{"formula": "silicon carbide", "sg": "P63mc", "case": "W on Si's site at the C core of the basal 30° Shockley partial, 4H polytype, Burgers vector 1/3⟨1-100⟩, line along ⟨11-20⟩, glide plane (0001), core structure: glide set, with its core atoms paired along the line, one defect per 12.3 Å of line", "xc": "r²SCAN", "shortest interatomic distance to W at the core in charge state 0 [angstrom]": 1.83, "net atomic charge of W at the dislocation core from Löwdin population analysis, charge state 0 [e]": 1.24, "distance of the lowest-energy site from the dislocation core centre, charge state 0 [angstrom]": 1.6, "excess Voronoi volume of its most stable site in the clean dislocation core, for charge state 0 [%]": 1.2}